Calculated properties

Calculations on a surface Hf atom (bonded to 6 O and H, and to C of the adsorbate; 1.6 Å below the adsorbate-free surface's top heavy atom) beside intact adsorbed ZnEt2 on hydroxylated m-HfO₂(1̄11) slab with 2.3 singly coordinated and 2.3 bridge-bonded OH groups per nm² of surface (at a coverage of 0.76/nm²) with r2SCAN+rVV10 yield a shortest bond length Hf-O of 2.03 Å, a longest bond length Hf-O of 2.21 Å, a bond length Hf-H of 2.29 Å and a bond length Hf-C (to the adsorbate) of 2.61 Å. Calculations on a C atom (bonded to 3 H and N; one of 8 alike) of intact adsorbed Zr(NMe2)4 on bare TiN (100) substrate (at a coverage of 0.86/nm²) with RPBE ΔSCF on r2SCAN+rVV10 geometries (remark: its lab check passed, but had no case like this; the hole is probably overscreened in this small cell) yield a core-level C 1s binding energy (from the Fermi level, calibrated to one measured line) of 286.54 eV. With BEEF-vdW on rescaled rev-vdW-DF2 geometries, we obtain for B substituting for one W atom at a depth of 3.1 Å in Si-terminated tetragonal WSi₂(112) (relaxed B position: off-site) (remark: the same calculation in rev-vdW-DF2 missed its lab check on pure metals; a host atom moved far off its site; metastable, as the impurity lies lower away from the site) a substitution energy (B taken from gaseous BH3 minus 3/2 H2, W returned to solid W) of 2.34 eV and a segregation energy (from the like site 5.1 Å deep, negative if this site is favored) of -1.37 eV. With DFT-r2SCAN, we obtain for interfacial H in the Ir(111)/SiO₂(0001) coincidence interface (crystalline SiO₂, α-quartz structure, O-terminated) (lowest-energy site, one solute atom per 0.83 nm², 13:4 surface unit cell match, twist angle 13.9°, SiO₂ strain -0.4% and -0.4%) (remark: an idealized interface, with no sites tried inside the SiO2; the partner has distorted) a shortest H-O distance from the solute of 1.02 Å, a Bader charge of the H solute of 0.68 e and a Voronoi volume of the H solute of 11.1 Å³. With r2SCAN with HSE06 band edges, we obtain for the Tiᵢ defect in carbon (Fd3̄m) (under the most favourable growth conditions for the dopant, Δμ_Ti = -2.09 eV relative to the elemental phase) (remark: a lower state may be missing; an unsure finite-size correction; not checked against measurements) a formation energy with Fermi level at valence band top (charge +2) of 17.44 eV. Calculations on the Ar_Sc defect in scandium trialuminide (Pm3̄m) with LAK + defect scattering theory (remark: not checked against measurements) yield a residual resistivity in the dilute limit of 9.71 μΩ cm per at.%. With transition-state theory on optB88-vdW//r2SCAN+rVV10, we obtain for the reaction O-H* + MoO2Cl2 → O-MoO2Cl* + HCl at a full inhibitor layer of butylphosphonic acid (bound by BuPO3H2 + OH* → PC4H10O3* + H2O; 4.5 per nm²), less one molecule per cell, on hydroxylated monoclinic ZrO2(-111), with 4.5 bridging OH per nm² (1.33 nm² cell, gas at 10 Pa) (remark: not checked against measurements; from a constrained structure, not a true saddle; the reference layer relaxed to a lower form; with estimated vibrations) a log10 of the net rate per site in s⁻¹, ignoring competing reactions (250 °C) of -5.1, a log10 of the net rate per site in s⁻¹, ignoring competing reactions (400 °C) of -4.3 and a log10 of the net rate per site in s⁻¹, ignoring competing reactions (550 °C) of -3.8. Calculations on gaseous Zn(C8H11N2)(tBu) (C8H11N2 has SMILES CC(C)N=Cc1ccc[n-]1) (from the crystal with space group P21/c, 4 formula units per primitive cell) with rev-vdW-DF2 yield a dipole moment of 2.70 D, a mean Zn-N bond length of 2.028 Å and a mean Zn-C bond length of 1.978 Å. With PBE0-D3(BJ)//ωB97X-D3(BJ), we obtain for the gas-phase ion-pair process e + InOF → InO⁺ + F⁻ + e with the cation as an ion–neutral complex (remark: not checked against measurements) a thermochemical threshold energy at 0 K of 9.48 eV. With LAK on r2SCAN geometries, we obtain for a Zn atom (bonded to 4 O; to 5 O without the defect; 2.46 Å from the defect) at an O vacancy holding two H (charge +2; as one H on metal and a hydroxyl; the missing O was bonded to 1 In, 1 Ga and 1 Zn; nearest metals Ga at 1.8 Å, In at 2.4 Å, Zn at 2.5 Å, Zn at 3.0 Å and Ga at 3.6 Å) in amorphous form of InGaZnO₄ (remark: such values missed their lab check; a learned potential made the glass) a quadrupole coupling C_Q of ⁶⁷Zn of 17.1 MHz. With rev-vdW-DF2, we obtain for an adsorbed Au atom on an isolated MoS₂ monolayer (2H polytype) with both in-plane lattice constants expanded by 2% (remark: not checked against measurements) a binding energy of the free neutral atom to the sheet (positive if bound) of 0.92 eV. With CCSD(T)//ωB97X-D3(BJ), we obtain for dissociative electron ionisation of an isolated MoF₃(NH₂) molecule giving neutral MoF₂(NH₂), F⁺ and 2 outgoing electrons (remark: not checked against measurements) a thermochemical threshold energy at 0 K of 21.84 eV. Calculations on the reaction IrCl2* → IrCl* + Cl* on Si-terminated IrSi(011) (axes b < a < c) with harmonic transition-state theory on RPBE//rev-vdW-DF2 (remark: the saddle has no imaginary mode on a rigid slab) yield a log10 of the forward rate constant in s⁻¹ (200 °C) of 12.6, a log10 of the forward rate constant in s⁻¹ (300 °C) of 12.5, a log10 of the forward rate constant in s⁻¹ (400 °C) of 12.5 and a log10 of the backward rate constant in s⁻¹ (300 °C, per site at unit coverages) of 6.8. With ωB97M-V without VV10//ωB97X-D3(BJ), we obtain for gaseous InMe2(OPh) (name: dimethyl(phenoxo)indium) (remark: not checked against measurements) a mean static electronic polarizability of 20.3 Å³. With rev-vdW-DF2, we obtain for the surface reaction CH₂NCH_ads → CH₂NC_ads + H_ads on NiSi(010) terminated by both Ni and Si atoms (axis convention b < a < c) (remark: not checked against measurements) a reaction energy (each species adsorbed separately) of 0.38 eV. With DFT-HSE06, we obtain for interstitial H next to interstitial H in θ-Al2O3 (C2/m) (in its lowest form at each charge) (remark: the pair may not be bound; not checked against measurements) a lowest principal value of the elastic dipole (positive if it expands the crystal) (charge -2, Fermi level at the valence band top) of 4.7 eV, a middle principal value of the elastic dipole (positive if it expands the crystal) (charge -2, Fermi level at the valence band top) of 10.7 eV and a highest principal value of the elastic dipole (positive if it expands the crystal) (charge -2, Fermi level at the valence band top) of 26.0 eV. With DFT (LDA), we obtain for a bilayer of WSSe (Se-W-S from the bottom) on MoSSe (Se-Mo-S from the bottom) in AbA CaC stacking (stacking sequence read from the bottom up, capital letters denote anions, lattice-matched by strain) (remark: not checked against measurements) a valence band maximum relative to the vacuum above of -5.872 eV and a conduction band minimum relative to the vacuum above of -4.994 eV. Calculations on the reaction O-H* + HfCp(OMe)3 → O-Hf(C5H5)(OMe)2* + MeOH (HfCp(OMe)3 = (cyclopentadienyl)trimethoxohafnium) on OH-terminated amorphous Ta₂O₅ (4.7 OH nm⁻²) (in-plane cell area 1.27 nm²) with rev-vdW-DF2//r2SCAN+rVV10 (remark: r2SCAN+rVV10 missed its lab check on barriers; one patch of a glass that a learned potential made; the slab has a lower form) yield a transition-state energy (relative to the separated reactants) of -1.44 eV. With r2SCAN+rVV10, we obtain for the 6-cation-layer free-standing (0001) slab of hexagonal wurtzite GaN (P63mc) (2×2 periodicity, ion pairs adsorbed at 3 per 35 Å², OH⁻ on the positive side and H⁺ on the negative side) (remark: not checked against measurements) a mean bond length of N bound to 4 cations (at the polarization's positive face) of 1.95 Å, a mean Bader charge of N bound to 4 cations (at the polarization's positive face) of -1.60 e, a mean bond length of OH bound to 1 cation (at the polarization's positive face) of 1.84 Å, a mean Bader charge of OH bound to 1 cation (at the polarization's positive face) of -0.66 e, a mean bond length of OH bound to 2 cations (at the polarization's positive face) of 2.01 Å and a mean Bader charge of OH bound to 2 cations (at the polarization's positive face) of -0.63 e. With DFT-PBEsol, we obtain for randomly placed N vacancies in ZrN (Fm-3m) (12.0 per 100 lattice sites, or 24% of the N sites) a density of states at the Fermi level of 0.41 states/(eV atom). Calculations on Si-doped monoclinic HfO₂ (P21/c) with 12.5% of cation sites substituted (zero pressure, one Hf₂₈Si₄O₆₄ SQS) with DFT (LDA) (remark: not checked against measurements; the monoclinic phase is strongly distorted) yield a mean optical permittivity of 4.80. Calculations on the dissociation step *CCHCHCHCC → *CCHCHCHC + *C on the (111) facet of Ir with optB88-vdW//rev-vdW-DF2 (remark: the same calculation in rev-vdW-DF2 missed its lab check) yield an activation barrier from the adsorbed reactant of 1.00 eV. With ωB97M(2) with measured sublimation enthalpies, we obtain for the reaction Rh(acac)(CO)2(g) + 3/4 chd(g) → Rh(s) + 5/4 C6H6(g) + 4 CO(g) + 11/4 H2(g) (acac: acetylacetonate, chd: 1,3-cyclohexadiene) (remark: the same calculation in ωB97M-V missed its lab check) a reaction enthalpy at 298 K of 2.60 eV. With r2SCAN ΔSCF on r2SCAN+rVV10 geometries, we obtain for a C atom (bonded to 3 H and O; one of 4 alike) of intact adsorbed Hf(OMe)4 on adsorbate-free W(110) (at a coverage of 0.88/nm²) (remark: its lab check passed, but had no case like this) a core-level C 1s binding energy (from the Fermi level, calibrated to one measured line) of 286.08 eV.